{"formula": "SnBS3", "sg": "P2_1/c, No. 14", "xc": "r2SCAN+rVV10", "hole density-of-states effective mass [m0]": 4.8, "effective valence band density of states (300 K) [per cm³]": 2.6e+20, "splitting of the top two valence bands [eV]": 0.00}
{"formula": "MoCr2O8", "sg": "Cm, No. 8", "xc": "r2SCAN+U+rVV10", "hole density-of-states effective mass [m0]": 17, "effective valence band density of states (300 K) [per cm³]": 1.7e+21, "separation of the two highest valence bands in the VBM spin channel [eV]": 0.03}
{"formula": "NbS3-I", "sg": "P-1", "xc": "r2SCAN+rVV10", "hole density-of-states effective mass [m0]": 5.5, "effective valence band density of states (300 K) [per cm³]": 3.2e+20, "splitting of the top two valence bands [eV]": 0.04}
{"formula": "Hg2SiF6", "sg": "P-1, No. 2", "xc": "r2SCAN+rVV10", "hole density-of-states effective mass [m0]": 3.0, "effective valence band density of states (300 K) [per cm³]": 1.3e+20, "splitting of the top two valence bands [eV]": 1.49}